{"compound": "orthorhombic Ni₂CoMoO₆", "space_group": "No. 33", "method": "r²SCAN+U", "E_form [eV atom⁻¹]": -1.47}
{"compound": "hexagonal Ir₃In₃B", "space_group": "No. 189", "method": "r²SCAN+rVV10", "E_form [eV atom⁻¹]": -0.29}
{"compound": "rhombohedral Ru₃₄AlO₂", "space_group": "No. 166", "method": "r²SCAN", "E_form [eV atom⁻¹]": -0.23}
{"compound": "cubic Co₇Ge", "space_group": "No. 229", "method": "r²SCAN", "E_form [eV atom⁻¹]": -0.01}